First-principles data

formula & symmetry & method & result \\
\hline
Zr4CuZn & I422 & DFT (r2SCAN) & mean Bader charge (Zr) 0.65 e; mean Bader charge (Cu) -1.29 e; mean Bader charge (Zn) -1.17 e \\
orthorhombic ZnGeN2 & Pna21 & DFT (r2SCAN) & mean Bader charge (Zn) 1.14 e; mean Bader charge (Ge) 2.09 e; mean Bader charge (N) -1.61 e \\
Ni3Au2In2 & R-3m & DFT (r2SCAN) & mean Bader charge (Ni) -0.09 e; mean Bader charge (Au) -0.45 e; mean Bader charge (In) 0.59 e \\
Rb3TlCe3Se8 & R-3m & r2SCAN+rVV10 & mean Bader charge (Rb) 0.81 e; mean Bader charge (Tl) 0.77 e; mean Bader charge (Ce) 1.86 e; mean Bader charge (Se) -1.10 e \\
Cs2B12I12 & R-3 & r2SCAN+rVV10 & mean Bader charge (Cs) 0.84 e; mean Bader charge (B) 0.18 e; mean Bader charge (I) -0.32 e \\
Cs2RbLaF6 & P2_1/c & DFT (r2SCAN) & mean Bader charge (Cs) 0.92 e; mean Bader charge (Rb) 0.90 e; mean Bader charge (La) 2.31 e; mean Bader charge (F) -0.84 e \\
CrSnIrO6 & P4_2nm & r2SCAN+U & mean Bader charge (Cr) 1.97 e; mean Bader charge (Sn) 2.60 e; mean Bader charge (Ir) 2.07 e; mean Bader charge (O) -1.11 e \\
thiospinel CuIr2S4 & - & DFT (r2SCAN) & mean Bader charge (Cu) 0.58 e; mean Bader charge (Ir) 0.63 e; mean Bader charge (S) -0.46 e \\